Simulation summary

When SiGe7 in Cm is calculated with DFT (PBE), the a is 15.03 Å, the lattice parameter b is 4.034 Å and the lattice parameter c is 6.986 Å.

When the neutral hydrogen interstitial in zirconium(III) nitride in P6_3/mmc, No. 194 (under +0.8% of biaxial strain in the (0001) plane, 36-atom cell) is calculated with DFT (PBEsol), the DOS near EF (about ±0.4 eV) is 0.245 states/eV per atom.

When the (10-10) surface of Fe2P-type Pt2Ge in P-62m (17.7 Å film) is calculated with DFT (PBEsol) (remark: doubtful: it includes the strain energy of another functional's geometry), the surface energy γ is 1.59 J m⁻².

We ran TPSS on Cs2CuF6 in Fm-3m, No. 225 (remark: doubtful: the average over energy may be far from the value at the Fermi level itself, and can even change the other way) and found that its DOS near EF (about ±0.4 eV) is 0.317 states/eV per atom and its spin polarisation in the vicinity of the Fermi level is 95.32 %.

When ZnGeO2 in Pm, No. 6 is calculated with MACE-MPA-0 (machine-learned potential), the highest Γ-point phonon frequency of the simulation cell is 605.2 cm-1.

We ran PET-OMAD-S (machine-learned potential) on the (100) ZrTi2O surface in Cmmm, No. 65 (11.7 Å film) and found that its surface energy γ is 1.68 J m⁻².

When the (11-20) Al2NP surface in P3m1, No. 156 (8.7 Å film) is calculated with hybrid DFT (HSE06), the E_vac − E_VBM is 5.54 eV.

We ran DFT (PBEsol) on the (100) surface of Mn2Sb in P4/nmm (7.7 Å film) (remark: not the ground state) and found that its average nearest-neighbor distance is 2.599 Å, its height difference between the highest and lowest nuclei in the film is 6.475 Å and its minimum distance between any two atoms is 2.575 Å.

When GeSb2Se4 in R3m, No. 160 is calculated with rev-vdW-DF2, the formation energy is -0.25 eV/atom.

When ordered Cd0.25Zn0.75S in P3m1, No. 156 is calculated with Stillinger-Weber (force field), the cell volume per atom is 21.0 Å3/atom.

We ran DFT (PBE) on a (001) surface slab of nickel monosilicide (about 8 Å thick, with Al for the outermost Si) and found that its average nearest-neighbor distance is 2.286 Å, its thickness between the outermost atoms is 7.181 Å and its separation between a replacement atom and the closest atom in the rest of the thin film is 2.335 Å.

We ran hybrid DFT (HSE06) on Ba2MnO3 in C2/c, No. 15 (remark: not the ground state) and found that its computed largest gap near EF is 2.607 eV, its computed ε(lowest unoccupied) − ε(highest occupied) is 2.607 eV and its largest atomic spin magnetic moment is 3.915 μ_B.

We ran DFT (PBEsol) on the (100) CeNi2Ge2 surface in I4/mmm, No. 139 (4.1 Å film) and found that its surface energy γ is 1.53 J m⁻².

We ran DFT (PBE) on a 2D slab of BiSbSeTe2 (remark: doubtful) and found that its EA is 4.45 eV.

We ran DFT (PBEsol) on ordered MgSn0.5Ge0.5N2 in Pc, No. 7 and found that its density is 4.781 g/cm³, its average nearest-neighbor distance is 1.964 Å, its a is 5.643 Å, its lattice parameter b is 6.752 Å, its lattice parameter c is 5.630 Å and its conventional unit-cell parameter β is 106.6 deg.

When Ti2NbVO8 in C222, No. 21 is calculated with WC, the formation energy is -2.91 eV/atom.